Calculations on orthorhombic HfTi₂Sn (Cmcm) with r²SCAN yield a formation energy from the elements of -0.32 eV atom⁻¹. With r²SCAN, we obtain for orthorhombic Cs₂CmNb₂O₇ (Cmcm) a formation energy from the elements of -2.81 eV atom⁻¹. Calculations on MoPt2-type VPt₂ (Immm) with r²SCAN yield a free-carrier plasma frequency of 4.13 eV, a root-mean-square Fermi velocity of 4.28 ×10⁵ m/s, a ρ0λ product of 14.7 ×10⁻¹⁶ Ω m², a smallest principal plasma frequency of 3.07 eV, a ħω_p (max) of 5.25 eV and a ρλ product along the best axis of 10.4 ×10⁻¹⁶ Ω m². With r²SCAN, we obtain for Ca2Pt3AlGe4 (P-4m2) an electronic density of states at the Fermi level N(EF) of 0.39 per eV per atom.